| crystal | system | method | remark | result |
|---|---|---|---|---|
| non-crystalline Ga-Zn oxide of metal composition Ga:Zn = 1:5 | Zn atom (bonded to 4 O; 2.63 Å from the defect) at an O vacancy with one H 2.3 Å away (charge -1; as H on metal; the missing O was bonded to 1 Ga and 3 Zn; the metals nearest to the vacant site are Zn at 1.3 Å, Ga at 1.5 Å, Zn at 2.0 Å, Zn at 2.4 Å and Zn at 3.5 Å) | DFT-r2SCAN | not checked against measurements; a learned potential made the glass; metals trap two of the electrons, and in HSE06 such forms are almost never as stable as charge +1; without the cell's charged background, about 0.2 eV higher per unit of positive charge; with the core hole its sign may differ | initial-state zinc 1s core-electron binding energy minus its mean value in the film without defects 0.06 eV; Zn 1s binding energy shift in the initial-state approximation, relative to the same atom without the defect 0.21 eV |
| c-boron nitride | (Be_B–C_N) defect complex, charge -1, spin 1/2, about C3v symmetry, nucleus: N with 4 B at 1.55 to 1.59 Å, 2.45 Å from the atom with the most spin, mean of 3 alike | DFT-HSE06 | - | isotropic ¹⁴N hfcc 11.3 MHz; ¹⁴N dipolar HFCC A_dip (A∥ = A_iso + 2A_dip) 2.77 MHz; ¹⁴N nuclear quadrupole coupling constant 0.08 MHz; site spin magnetisation (Voronoi-cell integration) 0.045 electrons; integrated s spin density inside the atomic PAW sphere 0.004 electrons; integrated p spin density inside the atomic PAW sphere 0.033 electrons |